According to r2SCAN+U, aluminum vanadate (AlVO4) [Cmcm, #63] has a G-modulus of 76 GPa and a modulus of elasticity in tension of 188 GPa. At the DFT-HSE06 level, Al2 La1 N3 [Cmc21, #36] shows a volume of 13 Å3/atom. According to G0W0 from r2SCAN, Sr2(CN2)F2 [P-3m1] has a calculated Eg^G₀W₀ of 6.43 eV. According to r2SCAN+U+rVV10, Ag2CuO4 [I41/a] has a G-modulus of 42 GPa and a modulus of elasticity in tension of 114 GPa. According to DFT-r2SCAN, Co8 Ga7 Ge5 [P3m1, #156] (remark: +2.01 eV on another face) has an atomic carbon adsorption energy minus CH3 adsorption energy from the r²SCAN meta-GGA of 2.76 eV. At the DFT-r2SCAN level, a neutral vacancy on the scandium sublattice in O3 Sc1 V1 [R-3, #148] shows a change in net magnetic moment per vacancy of -3 μ_B. According to r2SCAN+rVV10, RbLiSn2 [C2/c] has a calculated minimum direct energy gap of 0.86 eV. According to r2SCAN+rVV10, Ba1 Bi2 O12 Te2 [P-3, #147] has a net magnetic moment μ of 0.0 μ_B/atom. According to DFT-r2SCAN, the (010) surface of Na3Ca2SbO6 [Fddd] has a surface energy σ of 0.8 J/m². According to DFT-r2SCAN, C4 Cr1 Ti3 [P63/mmc, #194] has a volume of 10 Å3/atom. At the DFT-r2SCAN level, Ca4TiN4 [P-1] shows a calculated energy band gap of 1.9 eV. According to DFT-PBEsol, RbYTi2O6 [P4/mmm] has a volume of 15 Å3/atom.